DFT results

At the HSE06 level, ScRhGeAl4 in P4/mmm shows a bulk modulus of 107 GPa.
According to HSE06, CdGePSb in Cc (P1 order with 67% unlike pairs) (remark: doubtful: it includes the strain energy of another functional's geometry) has an energy relative to the I212121 order of -28.32 meV/atom.
At the r2SCAN+SOC level, triclinic Pd2Cu13 in P-1, #2 ((001)-plane biaxial strain: +3%) shows a density of states within about 0.4 eV of the Fermi level of 0.300 states/eV per atom.
At the r2SCAN level, Ag4SiGeS6 in P1 (-2% uniaxial strain along [100]) (remark: doubtful) shows a hole mass (harmonic mean over directions) of 1.574 m_e.